Computed values

DFT-PBE gives AlInCdO₄ (R3m, #160) a calculated density of 5.940 g cm⁻³, a ⟨dNN⟩ of 2.018 Å, an a-axis length of 3.362 Å, a lattice constant c of 27.27 Å and a mean bond length between the Cd site and its 4 nearest neighbours of 2.182 Å.